{"formula": "Nb2Pd3Ag", "sg": "No. 99", "xc": "r2SCAN", "near-Fermi-level density of states (DOS, window half-width ≈ 0.2 eV) [states/eV per atom]": 0.639}
{"formula": "YIrAl6", "sg": "No. 123", "xc": "SevenNet-0 (machine-learned potential)", "remark": "without LO-TO splitting", "top zone-centre optical mode [cm⁻¹]": 441}
{"formula": "C3H5N9", "sg": "No. 2", "case": "external pressure of 3 GPa", "xc": "PBE0", "computed lowest direct bandgap [eV]": 5.226}
{"formula": "ScCoZn", "sg": "No. 74", "xc": "SevenNet-0 (machine-learned potential)", "remark": "without LO-TO splitting", "top zone-centre optical mode [cm⁻¹]": 293}
{"formula": "MgK2SiSe4", "sg": "No. 121", "xc": "CAM-B3LYP", "computed lowest direct bandgap [eV]": 5.189}
{"formula": "Ta2W3Mo4", "sg": "No. 164", "xc": "PBEsol", "heat of formation [eV/atom]": -0.12}
{"formula": "La2MnPt3As4", "sg": "P-4m2", "case": "spins alternating (001) planes", "xc": "r2SCAN", "average volume per atom [Å³/atom]": 19.9}
{"formula": "Ba3SrFe2Se9", "sg": "No. 156", "xc": "TM", "remark": "not the ground state", "near-Fermi-level density of states (DOS, window half-width ≈ 0.4 eV) [states/eV per atom]": 0.585, "maximum atom-resolved spin moment [μB]": 2.928}
{"formula": "Fe3Co4", "sg": "No. 139", "xc": "PBEsol", "near-Fermi-level density of states (DOS, window half-width ≈ 0.2 eV) [states/eV per atom]": 0.658, "spin polarization near EF [%]": -56.01, "maximum atom-resolved spin moment [μB]": 2.689}
{"formula": "USbAsO6", "case": "2D form, +1% equibiaxial in-plane strain", "xc": "MGGAC", "remark": "doubtful", "ionization potential [eV]": 7.00}
{"formula": "HgMg4SSe4", "sg": "No. 160", "xc": "HSE06", "heat of formation [eV/atom]": -1.21}
{"formula": "Ti3Pt", "sg": "No. 63", "case": "in the unit cell of Hf3Pt", "xc": "PBEsol", "near-Fermi-level density of states (DOS, window half-width ≈ 0.2 eV) [states/eV per atom]": 1.585, "VRH shear modulus G [GPa]": 24.48, "Young's modulus E in the Hill approximation [GPa]": 62.52, "ν (Hill average)": 0.277, "speed of sound (longitudinal, polycrystalline) [km s⁻¹]": 3.363, "polycrystalline shear wave velocity [km s⁻¹]": 1.868}